Calculated properties

DFT-r2SCAN predicts that the neutral hydrogen interstitial in NbCuSe2 (space group P6_3mc, No. 186) (32 atoms per supercell) has a largest shift of a host atom of 0.057 Å.
DFT-r2SCAN gives a substitutional gold impurity at the rhodium site in IrRh3 (space group Pm-3m, No. 221) (1/24 substitution) a lattice constant a of 3.821 Å, a mean distance from the doped site to its 12 nearest neighbours of 2.745 Å and a change in volume per atom of 0.793 %.
DFT-PBEsol gives a neutral missing oxygen atom (3-fold site) in Sr2Sc2O5 (space group C2/m, No. 12) (36-atom cell, chemical potentials of the pure elements) a formation energy of 6.49 eV.
DFT-r2SCAN gives a (11-20)-oriented TiIr2RhAl4 surface (space group R-3m, No. 166) (t_film = 4.3 Å) (remark: not the ground state) a work function of 4.59 eV.
DFT (LDA) gives the (010) surface of Pb5S2SeTe2 (space group Imm2) (6.2 Å film) an ionization energy of 4.66 eV.
DFT-r2SCAN gives a (100)-oriented Al2BP2As surface (space group I-4m2, No. 119) (t_film = 3.6 Å) an electron affinity of 3.43 eV.
PET-OMat-S (machine-learned potential) predicts that a (100)-oriented VPt7 surface (space group I4/mmm, No. 139) (t_film = 7.8 Å) has a surface energy of 2.01 J/m2.
DFT-HSE06 gives a neutral missing strontium atom (site 2 of 2) in Sr2CaSnTe4 (space group P2/m, No. 10) (32 atoms per supercell) a calculated widest gap near the Fermi level of 2.053 eV and a calculated gap between filled and empty levels of 0.000 eV.
DFT (LDA) gives ordered Cd0.5Hg0.5S (space group I-42d, No. 122) (remark: doubtful: the gap is so narrow that the bands may be crossed or inverted) a calculated band gap of 0.06 eV.
DFT-HSE06 predicts that a (10-11)-oriented MoPd4 surface (space group R-3m, No. 166) (t_film = 9.5 Å) (remark: doubtful) has a density of states within about 0.2 eV of the Fermi level of 0.801 states/eV per atom.
HISS+SOC gives a (001)-oriented SrAg2GeS4 surface (space group I222, No. 23) (t_film = 3.8 Å) a calculated smallest direct gap of 3.377 eV.
WC gives the (001) surface of Ta4In (space group I4/m) (5.2 Å film) (remark: doubtful) a density of states within about 0.2 eV of the Fermi level of 1.110 states/eV per atom.
DFT-r2SCAN gives a substitutional copper impurity at the silver site in SrAg2Al5 (space group Immm, No. 71) (1/8 substitution) a lattice constant a of 4.161 Å, a lattice constant b of 7.469 Å, a lattice constant c of 10.08 Å, a mean distance from the doped site to its 7 nearest neighbours of 2.549 Å and a change in volume per atom of -1.238 %.
r²SCAN+rVV10 gives a neutral Cu vacancy (site 1 of 4) in Cu9ZnGa2 (space group P4/mmm) (48-atom cell) a density of states within about 0.4 eV of the Fermi level of 0.276 states/eV per atom.
DFT-HSE06 gives the (100) surface of TiVO4 (space group Pmma) (7.6 Å film) a density of states within about 0.2 eV of the Fermi level of 0.078 states/eV per atom and a spin polarisation near the Fermi level of 100 %.
DFT-PBEsol gives BaPdNiGa (space group R3m, No. 160) a formation energy of -0.47 eV/atom.
DFT (LDA) predicts that ordered Rb0.5K0.5Mg3CdP3 (space group Fmm2, No. 42) (remark: doubtful: it includes the strain energy of another functional's geometry) has an energy of mixing from KMg3CdP3 and RbMg3CdP3 in the Pmm2 structure of 0.434 meV/atom.
PET-OMat-S (machine-learned potential) gives a substitutional selenium impurity at the arsenic site (site 1 of 2) in ordered GaP0.25As0.5Sb0.25 (space group Pm, No. 6) (1/8 substitution) a substitution energy of -0.20 eV.
M08-SO gives I substituting for Se (next to 1 As and 1 Se) in As2Se5 (space group Fdd2) (1 in 20) (remark: doubtful: a missing or small moment may come from starting with too little spin, or none) a calculated widest gap near the Fermi level of 1.045 eV, a calculated gap between filled and empty levels of 0.000 eV, a net spin moment of the cell of 0.000 μB and a largest spin moment on one atom of 0.000 μB.
SCAN+rVV10 gives zirconium oxide (space group C2/m, No. 12) a calculated widest gap near the Fermi level of 4.614 eV and a calculated gap between filled and empty levels of 4.614 eV. Experiment gives ZrO2 (phase not stated) a band gap of 5.83 eV.
r²SCAN+SOC gives a substitutional zinc impurity at the germanium site (site 1 of 2) in Ti2Ge (space group P31m, No. 157) (1/9 substitution) a substitution energy of 1.99 eV.
DFT-PBEsol gives a substitutional potassium impurity at the cerium site in CeMnNi4 (space group F-43m, No. 216) (1/4 substitution) a substitution energy of 4.62 eV.
DFT-r2SCAN gives a substitutional bismuth impurity at the tellurium site in AuSbTe2 (space group Cmmm, No. 65) (1/16 substitution) a density of states within about 0.4 eV of the Fermi level of 0.454 states/eV per atom.
MS-PBEl predicts that a (101)-oriented Ti3Sb surface (space group I4/mcm, No. 140) (t_film = 4.6 Å) (remark: doubtful: it includes the strain energy of another functional's geometry) has a surface energy of 1.45 J/m2.